Simulation summary

Crystal & Space group & Case & Theory & Remark & Result \\
\hline
amorphous indium gallium zinc oxide with an atomic ratio of In:Ga:Zn = 5:1:3 & - & Zn atom (bonded to 4 O at 1.92 to 1.99 Å), defect-free, melt-quenched sample 1 & LAK on r²SCAN geometries & such values missed their lab check; a learned potential made the glass & C_Q(⁶⁷Zn) -18.8 MHz \\
half-Heusler MgPtSb & F-43m & - & RPBE & not checked against measurements & spin-summed Fermi surface area 24.9 Å⁻²; Fermi velocity averaged over the Fermi surface 8.45 ×10⁵ m/s; Fermi-level DOS per atom 0.454 states/(eV atom) \\
zinc-blende InP & - & P interstitial, most favourable atomic arrangement for each defect charge & DD-r²SCAN & - & relaxation volume for q = -1, E$_F$ at the VBM 23.5 Å³; relaxation volume in charge state -1 with the Fermi level at the conduction band minimum 9.5 Å³; lowest (most negative or least positive) strain derivative of the formation energy among defect orientations, (001) biaxial tension, charge state -1, Fermi level at the valence band maximum -164 meV/%; upper bound over defect orientations of the formation energy change per unit tensile biaxial strain in the (001) plane, charge -1, Fermi level at VBM -24 meV/%; minimum ∂E$_{form}$/∂ε over orientations, uniaxial tension along [110] with lateral relaxation, charge state -1, Fermi level at E$_v$ -81 meV/%; formation energy change per unit tensile strain under [110] uniaxial stress, highest value over orientations, q = -1, E$_F$ at the valence band maximum -12 meV/% \\
trifluoroacetylacetone (enol) adsorbed on hydroxylated anatase TiO2(001), with 4.7 terminal OH per nm² & - & coverage 0.78 per nm², intact & ωB97M-V//r²SCAN+rVV10 & not checked against measurements; the real surface's reconstruction is left out & electronic adsorption energy ΔE$_{ads}$, exothermic negative -0.94 eV \\
gaseous SbH(NHMe)2 & - & name: hydridobis(methylamido)antimony & r²SCAN-D4//ωB97X-D3(BJ) & not checked against measurements; the ion is at best metastable & electron affinity E(optimized neutral) − E(optimized anion) -0.05 eV; vertical detachment energy of the anion 0.91 eV \\
In-Ga-O in the amorphous phase (In:Ga at. ratio 2:1) & - & O atom (bonded to 3 In and 1 Ga; 3.63 Å from the defect) at an O vacancy holding two H (charge 0; as two H on metals; the missing O was bonded to 4 In; nearest metals In at 2.1 Å, In at 2.2 Å, In at 2.6 Å, In at 2.6 Å and In at 3.5 Å) & HSE06 on r²SCAN geometries & such values missed their lab check; a learned potential made the glass & electric quadrupole coupling constant C_Q of the O-17 nucleus 2.64 MHz \\
gas-phase dissociative ionization e⁻ + HfF(NMe2)3 → HfF(NMe2)2⁺ + NMe2 + 2 e⁻ & - & - & B2GP-PLYP-D3(BJ)//ωB97X-D3(BJ) & not checked against measurements & minimum energy thermochemically required for the reaction at 0 K 10.09 eV \\
gaseous MoCl2(NCMe)2⁻ & - & quartet, anion of: bis(acetonitrile)dichloromolybdenum & ωB97X-D3(BJ) & a ground state's spin is unsure; the ion is at best metastable & Hirshfeld charge on Mo 0.13 e; Hirshfeld charge on each Cl atom -0.49 e; Hirshfeld charge on each acetonitrile ligand -0.07 e; net Hirshfeld spin population at the Mo site 2.65; Hirshfeld atomic spin population of each Cl 0.11; Hirshfeld spin population on each acetonitrile ligand 0.06 \\
SiMeCl3 adsorbed on fluorinated α-Al2O3(0001), with 15.3 bridging F per nm² & - & 0.73 intact molecules per nm² & r²SCAN+rVV10 & not checked against measurements & electronic adsorption energy ΔE$_{ads}$, exothermic negative -0.33 eV \\
Si3≡C• dangling bond near the SiO$_2$/4H-SiC polar-face interfaces, model 2 & - & 0.8 Å into the 4H-SiC from interface 2, the C face, (000-1), of 4H-SiC against SiO2, total charge 0, reaction: C• + H2 → C-H + H & r2SCAN & one path at one site in one model; only H's modes are counted; the same calculation in HSE06 missed its lab check & forward-barrier shift from zero-point motion with hydrogen -0.088 eV; change in forward barrier height due to zero-point energy, deuterated -0.062 eV; ΔZPE‡_rev (H) -0.069 eV; ΔZPE of the reverse barrier with deuterium -0.049 eV; reaction ZPE change, products minus reactants, with ¹H -0.018 eV; reaction ZPE change, products minus reactants, with D -0.013 eV \\
Ir & Fm$\bar{3}$m & I hopping between interstitial positions, pathway passes through substitutional I on the Ir site, with the Ir atom kicked out & RPBE + harmonic transition-state theory on rescaled r²SCAN geometries and vibrations & not checked against measurements; the small cell strains the interstitial, raising its energy; the small cell strains the saddle, raising its energy; most of the impurity would be trapped at vacancies, so a measured diffusivity would be lower & log10 diffusivity (m²/s, T = 100 °C) -26.9; log10 diffusivity (m²/s, T = 400 °C) -17.5; log10 diffusivity (m²/s, T = 800 °C) -13.1; activation energy for diffusion from the Arrhenius slope at 400 °C 1.56 eV; log10 D$_0$ (D$_0$ in m²/s, T = 400 °C) -5.8 \\
RhSi & Pnma & - & RPBE + defect scattering theory & not checked against measurements; this defect holds the excess only below a site fraction of about 5e-07 at 400 °C; only the initial slope, as a whole at.% may add far less & Δρ$_0$ per at.% excess Rh, Si-vacancy-compensated, dilute limit 604 μΩ·cm \\
clean W(110) & - & ordered monolayer of the amine C8H19N (R-NH2 → RNH2*, R = octyl), areal density 4.04 nm⁻², 2-molecule supercell & optB88-vdW on rev-vdW-DF2 geometries & not checked against measurements & reaction energy per molecule relative to the uncoated surface and gas-phase molecules (negative = favorable) -1.98 eV \\
P42/nmc ZrO$_2$ containing 6.25 cation% Gd, 6.25 cation% Ga and compensating vacancies on 3.12% of O sites & - & fully relaxed Zr$_{28}$Gd$_2$Ga$_2$O$_{62}$ supercell, one special quasi-random structure & r²SCAN+rVV10 & - & effective coordination number of O 3.3; average bond distance of O to its bonded neighbors 2.142 Å \\
aqueous NCS⁻ & - & singlet; ligand, in any protonation state: thiocyanate & B3LYP-D4/C-PCM with no outer waters & - & harmonic wavenumber of the highest-frequency mode 2113 1/cm \\
gas-phase DEA pathway from MoOCl(NH$_2$) to the fragment anion NH$_2$⁻ and its neutral counterpart MoOCl & - & - & r²SCAN-D4//ωB97X-D3(BJ) & not checked against measurements; a ground state's spin is unsure & minimum energy thermochemically required for the reaction at 0 K 3.09 eV \\
clean Cu(111) & - & C atom (bonded to 2 H, C and Al, and to Cu of the surface) of intact adsorbed AlEt3, adsorbate coverage of 1.14 per nm² & PBEsol ΔSCF on r²SCAN+rVV10 geometries & not checked against measurements & core-level C 1s binding-energy shift (relative to C bonded to 2 H, C and Al in gaseous AlEt3, after adding the adsorbate-free surface's work function) -0.83 eV \\
Ruddlesden-Popper Sr3Ti2O7 with 2 Al for Ti and 1 O vacancy in 2 formula units & - & lowest arrangement found, stress-free, space group Cmmm, the ideal Ruddlesden-Popper cell's axes a ≤ b & LDA & not checked against measurements & unit-cell dimension a 3.772 Å; lattice parameter b 3.772 Å; length of lattice vector c 20.054 Å; V per formula unit 142.62 Å³; average cation–anion–cation bond angle between linked octahedra 167.7 ° \\
alpha-quartz SiO$_2$ & P3$_2$21 & P-on-Si substitution, charge 0, spin 1/2, about C2 symmetry, nucleus: O with 1 P at 1.59 Å and 1 Si at 1.63 Å, 1.59 Å from the atom with the most spin, mean of 2 alike & HSE06 & this charge is never the stable one & oxygen-17 hyperfine interaction tensor eigenvalue closest to zero -15.8 MHz; ¹⁷O principal hyperfine coupling constant (middle by magnitude) -16.2 MHz; oxygen-17 hyperfine interaction tensor eigenvalue farthest from zero -29.1 MHz; A$_{iso}$^core(¹⁷O) 2.81 MHz \\
isolated Cs atom on substrate-free 1H-MoS$_2$ single layer with two side-by-side through-thickness S divacancies & - & adsorbed state, relaxed & r²SCAN+rVV10 & this method missed its lab check & atom–sheet distance, measured from the sheet's mid-plane 3.73 Å \\
In-Ga-O in the amorphous phase (In:Ga at. ratio 3:1) & - & O atom (bonded to 1 In and 2 Ga at 1.86 to 2.25 Å), defect-free, melt-quenched sample 2 & HSE06 on r²SCAN geometries & such values missed their lab check; a learned potential made the glass & electric quadrupole coupling constant C_Q of the O-17 nucleus 4.35 MHz \\
180° DW on (10$\bar{1}$0) in wurtzite-type GaN & - & IDB* model of the zigzag inversion domain boundary, ε$_{11}$ = ε$_{22}$ = -4% (3 = polar axis) & HSE06 on r²SCAN+rVV10 geometries & not checked against measurements; small changes of the gap are unreliable & calculated band gap (of a single domain, on the supercell's k-mesh) 3.33 eV; calculated band gap (with the walls, on the supercell's k-mesh) 3.44 eV; ΔE$_{VBM}$ relative to a single domain -0.03 eV; conduction-band edge shift relative to a single domain 0.08 eV \\
silicon-doped tetragonal-phase ZrO$_2$ (P42/nmc), doping level 12.5% of cation sites & - & fully relaxed Zr$_{28}$Si$_4$O$_{64}$ supercell, one special quasi-random structure & PBEsol & not checked against measurements; the tetragonal cell is distorted, and is tetragonal only on average & ε$_∞$ (mean) 5.26 \\
gas-phase dissociative electron attachment e⁻ + Si(nBu)Cl2 → SiCl2 + nBu⁻ & - & - & PBE0-D3(BJ)//ωB97X-D3(BJ) & not checked against measurements & minimum energy thermochemically required for the reaction at 0 K 2.21 eV \\